Calculated properties

r2SCAN ΔSCF on r2SCAN+rVV10 geometries predicts that a surface Hf atom (bonded to 5 O, and to 2 O of the adsorbate; 0.8 Å below the adsorbate-free surface's top heavy atom) beside reacted Si(OEt)4 (split into C6H15O3Si (on Hf and O) and C2H5O (on Hf)) on bare monoclinic-phase HfO₂ (001) substrate (adsorption density 0.95 nm⁻²) (remark: its lab check passed, but had no case like this; the surface is metastable, as it has a lower form; its calibration, in a metal, may not carry over; other products may be lower; less sure for a transition metal in a compound) has an EB(Hf 4f7/2) (adsorbate-free surface E_vac = 0, calibrated to one experimental line) of 22.31 eV.